- Ba2Mg(CO3)3 (0001) in P31c, trigonal: r2SCAN surface energy 0.62 J/m2
- LiAg2Cl3 in Cmc21, orthorhombic: r2SCAN bulk modulus 24 GPa
- AlSiO3 in P-31m, trigonal: HSE06 computed least direct gap 7.20 eV
- MoPt in Pmma, orthorhombic: r2SCAN volume 15.1 Å³/atom
- ordered ZnTe0.25Se0.75 in P-43m, cubic: HSEsol computed least direct gap 2.01 eV, computed band gap with spin-orbit coupling 1.81 eV, density 5.49 g/cm³, energy above competing phases 19 meV/atom
- gamma-nickel orthosilicate: PBEsol+DMFT at 600 K share of one kind of magnetic ion in the states at the poorer edge of the gap by DMFT 56 %
- nickel cobalt sulfide in C2/m, monoclinic: r2SCAN net moment 0.00 μB/atom
- HgGaSbTe in R3m: r2SCAN+rVV10 volume 31.3 Å³/atom
- CaRh2O4 (1 0 0) in Pnma, orthorhombic: r2SCAN+rVV10 ionization energy 2.39 eV
- MgPt2Ge in Cmcm, orthorhombic: r2SCAN+rVV10 density 12.71 g/cm³, energy above competing phases 55 meV/atom, cohesive energy 5.17 eV/atom, states at Fermi level 0.23 per eV per atom
- Zr6Rh7Ga16 in Fm-3m: r2SCAN volume 16.1 Å³/atom
- Sr2Zn3Sn6 in Cmcm, orthorhombic: r2SCAN density 6.30 g/cm³, energy above competing phases 13 meV/atom, cohesive energy 2.82 eV/atom, states at Fermi level 0.24 per eV per atom
- filled skutterudite Co4SnSb12: PBEsol+DMFT at 600 K with a fixed double counting, paramagnetic paramagnet's gap by DMFT 0.0 eV, mass enhancement by DMFT 1.13, electronic heat capacity coefficient γ by DMFT, per formula unit 14.8 mJ/(mol K²), largest instantaneous local moment along one axis by DMFT 1.33 μB, paramagnet's largest lasting local moment along one axis by DMFT 0.10 μB
- NaSrTeF in P4/nmm, tetragonal: AFQMC on cohesion (with the RPA's size correction) cohesive energy by AFQMC 3.919 eV per atom, share of the cohesive energy that comes from correlation 28 %
- CaMnSe2 in P3m1, trigonal: r2SCAN+rVV10 net moment 0.00 μB/atom
- TaB in Cmcm, (041) surface: PBEsol work function 4.65 eV; vs experimental value: TaB (Cmcm): work function = 2.89 eV
- MnFeGe in P-3m1: r2SCAN shear modulus 56 GPa, Young's modulus 141 GPa
- Mo2Mn3Si (11-22) in P63/mmc, hexagonal: r2SCAN work function 4.13 eV
- KBe4P3 in P4/mmm, tetragonal: HSE06, on LAK's cells HSE06 gap's slope with the logarithm of the volume 1.87 eV, HSE06 gap's slope with pressure -32.6 meV per GPa
- Nb2Co3Ga (11-22) in P63/mmc, hexagonal: r2SCAN surface energy 2.51 J/m2
- BeGeN2 (0 1 0) in Pna21, orthorhombic: r2SCAN+rVV10 surface energy 2.37 J/m2
- NiGaCrO4 in P4122: r2SCAN+U shear modulus 90 GPa, Young's modulus 236 GPa
- MnCu5 in C2/m, monoclinic, transition: Curie: r2SCAN energy of disordered spins above the order 27 meV per spin, share of their size that disordered spins keep 101 %, change of pressure as the spins disorder 0.3 GPa
- Na3Mg2SbS6 in C2/m: r2SCAN+rVV10 volume 19.8 Å³/atom